Computed values

## Ti3MoNi (R3m)
DFT-r2SCAN results
formation energy: -0.1 eV per atom

## lithium chloride (LiCl) (P6<sub>3</sub>mc), (10-10)-oriented surface
DFT-r2SCAN results
ionization energy: 7.8 eV

## PaSc<sub>3</sub>Os<sub>4</sub> (P4/mmm)
DFT-r2SCAN results
calculated band gap: 0.0 eV

## Mg<sub>3</sub>Ni<sub>4</sub>Al<sub>2</sub> (P-3m1)
G0W0 from r2SCAN results
lifetime of electrons at 2 eV by G0W0: 6.7 fs
inelastic mean free path of electrons at 2 eV by G0W0: 5.1 nm
inelastic mean free path of electrons at 5 eV by G0W0: 1.78 nm
lifetime of holes at 2 eV by G0W0: 3.6 fs
inelastic mean free path of holes at 2 eV by G0W0: 0.3 nm